Computed values

We ran HSE on monoclinic Cs2NaVTe4 in C2 and found that its calculated direct band gap is 1.53 eV.
We ran G0W0 with spin-orbit coupling on CsTl3F4 in Cm and found that its calculated energy band gap is 5.0 eV.
When half-Heusler NbCoGe is calculated with PBE0, the calculated energy band gap is 2.3 eV.
We ran r²SCAN on orthorhombic Cr2MnB3 in Cmcm and found that its density is 6.36 g/cm3, its decomposition energy ΔE_d (compound minus competing phases) is 19 meV atom⁻¹, its crystal binding energy relative to isolated atoms is 5.22 eV/atom and its N(E_F) is 0.51 per eV per atom.